Q: What does HSE06 give for monoclinic CsB<sub>5</sub>O<sub>8</sub> [P2<sub>1</sub>/c]?
A: The calculated band gap is 7.8 eV.

Task: estimate the r²SCAN+U result for monoclinic Cu<sub>3</sub>GeCl<sub>2</sub>F<sub>6</sub> [C2/m].
Answer: calculated band gap 0.0 eV